First-principles data

Crystal & Space group & Case & Method & Atomic volume [Å³/atom] \\
\hline
Co$_2$Fe$_2$Mn & Fmmm, #69 & -3% biaxial strain parallel to (001) & MEAM (force field) & 11.1 \\
ordered Ge$_{0.25}$Si$_{0.75}$ & P3m1, #156 & - & Tersoff (force field) & 20.6 \\